Calculated properties

1. monoclinic Zn5S2SeTe2 (Cm, monoclinic), I on the S site (I_S) (site 1 of 2), on 1 of 6 sublattice sites: r2SCAN a-axis lattice constant 13.60 angstrom, unit cell dimension b 4.162 angstrom, c-axis length 10.02 angstrom, average distance from the dopant site to its 4 nearest neighbors 2.857 angstrom, per-atom volume change ΔV/V0 4.488 %
2. orthorhombic Co3PdNi4 (Pmm2, orthorhombic), Au on the Co site (Au_Co) (next to 6 Co, 2 Ni and 4 Pd), on 1 of 12 sublattice sites: r2SCAN a-axis lattice constant 2.534 angstrom, unit cell dimension b 3.521 angstrom, c-axis length 10.29 angstrom, average distance from the dopant site to its 12 nearest neighbors 2.648 angstrom, per-atom volume change ΔV/V0 2.251 %
3. tetragonal MnGaGe (I4/mmm, tetragonal): PBEsol a-axis lattice constant 3.882 angstrom, c-axis length 11.48 angstrom, density 7.578 g/cm³, mean NN distance 2.490 angstrom, shortest interatomic distance d_min 2.478 angstrom
4. LaAlGe2 (P-3m1): PBEsol a-axis lattice constant 4.291 angstrom, c-axis length 11.23 angstrom, density 5.769 g/cm³, mean NN distance 2.688 angstrom, mean nearest-neighbour (NN) distance of germanium for a coordination number of 3 2.531 angstrom